First-principles data

rhombohedral Hf35TlSn3GeC28Sb10 (0001) (#146); RPBE; adsorption energy of H by RPBE -0.04 eV; adsorption energy of OH by RPBE 0.19 eV; adsorption energy of H less that of OH by RPBE -0.23 eV
hexagonal Mg2Zr3Sn3N (10-10) (#193), slab: large; RPBE; adsorption energy of H by RPBE -0.23 eV
orthorhombic TiCuGe (210) (#62), slab: large; RPBE; adsorption energy of H by RPBE -0.39 eV; adsorption energy of N by RPBE -0.80 eV; adsorption energy of H less that of N by RPBE 0.41 eV
rhombohedral NiRhCu2ZnAl3 (#160); RPBE; adsorption energy of H by RPBE -0.14 eV
Eu3Ru2H10 (P-4m2), (101) surface; RPBE; adsorption energy of H by RPBE -0.98 eV
orthorhombic Na2Ni3Ge5 (#72); RPBE (remark: relaxed again to a volume 9% larger than its try's); adsorption energy of H by RPBE 0.03 eV; adsorption energy of OH by RPBE -0.45 eV; adsorption energy of H less that of OH by RPBE 0.48 eV
hexagonal ruthenium monoboride (RuB) (#187), (11-21)-oriented surface; RPBE; adsorption energy of H by RPBE -0.35 eV
C49 zirconium disilicide (021); RPBE; adsorption energy of H by RPBE -0.45 eV; adsorption energy of N by RPBE -0.74 eV; adsorption energy of H less that of N by RPBE 0.29 eV
monoclinic Pt10As3Te17 (001) (#8); RPBE; adsorption energy of H by RPBE 0.07 eV
triclinic IrNb3Mo2Te8 (001) (#1), slab: large; RPBE; adsorption energy of H by RPBE -0.25 eV; adsorption energy of S by RPBE -0.95 eV; adsorption energy of H less that of S by RPBE 0.70 eV
tetragonal Mn2Fe3Zn (001) (#123), slab: large; RPBE; adsorption energy of H by RPBE -0.49 eV; adsorption energy of N by RPBE -1.49 eV; adsorption energy of H less that of N by RPBE 1.00 eV
LaCu4P2 (P42/mnm), (211) surface; RPBE (remark: relaxed again to a volume 11% larger than its try's); adsorption energy of H by RPBE -0.33 eV; adsorption energy of CH3 by RPBE 0.61 eV; adsorption energy of H less that of CH3 by RPBE -0.94 eV